Simulation summary

compound & symmetry & system & theory & remark & V/N [Å³ per atom] \\
\hline
MnTlNaH$_6$ & F$\bar{4}$3m, cubic & - & WC & not the ground state & 11.7 \\
NbP$_2$ (niobium diphosphide) & C2/m, monoclinic & - & r²SCAN & - & 16.1 \\
Al$_3$Ru$_2$Nb & P4/mmm, tetragonal & - & rMS-RPBEl & - & 14.5 \\
HfSTe & P2$_1$/m, monoclinic & - & rev-vdW-DF2 & - & 27.1 \\
Fe$_2$TiSi$_3$ & Cmmm, orthorhombic & - & LDA & - & 13.4 \\
TiZrO4 & C2/m & -3% uniaxial strain along [001] & r²SCAN & - & 13.2 \\
ordered PtS$_{1.6}$Se$_{0.4}$ & P$\bar{3}$m1, trigonal & external pressure of 2 GPa & SevenNet-0+D3(BJ) (machine-learned potential) & - & 17.6 \\
HgGe2O5 & P-1 & - & PBEsol & - & 11.8 \\